First-principles data

crystal	symmetry	system	method	E_vac − E_F [eV]
Fe3Al2Si4(023) surface	Cmcm	nonmagnetic calculation	r2SCAN	4.48
Sc5Co(100) surface	C2/m	-	r2SCAN	3.23
Zr5AgSn3(10-11) surface	P63/mcm	-	r2SCAN	3.73
Au2ZnGa2(20-21) surface	P63/mmc	-	r2SCAN	4.26
Y2Co2Al(001) surface	Immm	-	r2SCAN	2.21
YPtCu(101) surface	Pnma	-	r2SCAN	3.95
LaAg2Bi2(111) surface	Cmcm	-	r²SCAN+rVV10	3.93
FeCoB2(120) surface	Pmn21	-	r2SCAN	5.11
NiIn5(111) surface	Pmma	nonmagnetic calculation	r2SCAN	3.98
ZrSbSe	Immm	(011) surface	r²SCAN+rVV10	4.75
Bi2Ru2O7 pyrochlore(110) surface	-	-	r2SCAN	4.58
BiInO2(01-18) surface	R-3m	-	r²SCAN+rVV10	3.88
PrTiN2(001) surface	Pmmn	-	r2SCAN	1.90
YFe2Al	R-3m	(0001) surface	r2SCAN	3.10
Mn3Al5	P4/mmm	(104) surface	r2SCAN	4.45
Nb3N2(11-20) surface	R-3c	-	r2SCAN	3.42
RbCu2S3(110) surface	C2/m	-	r2SCAN	4.43
Ti10Sn3Sb3(10-12) surface	P-62m	-	r2SCAN	4.12
Ti3Bi	Cmcm	(010) surface	r2SCAN	3.93
MnRh4Ge2(11-20) surface	R-3m	-	r2SCAN	4.61
LiY2TlO	P4/mmm	(211) surface	r2SCAN	3.06
Gd3Ni8Sn4(11-20) surface	P63mc	-	r2SCAN	3.59
NiAuSn(010) surface	Pnma	nonmagnetic calculation	r2SCAN	4.61
Hf2Ni	I4/mcm	(101) surface, no spin	r2SCAN	3.69
Sc5Ge3	P63/mcm	(11-22) surface	r2SCAN	3.52
Heusler Fe2VSi(110) surface	-	-	r2SCAN	4.63
CaPtGe2(105) surface	Immm	-	r2SCAN	3.89
LiCu2P2(101) surface	I4/mmm	-	r2SCAN	3.66
Ti5Te4(110) surface	I4/m	-	r2SCAN	4.00
Ti10CoAs5	I422	(100) surface	r2SCAN	3.97
TaFeGe(112) surface	Pnma	nonmagnetic calculation	PBEsol	4.66
ordered TiGe0.75Si0.25(014) surface	P21/m	-	r2SCAN	4.37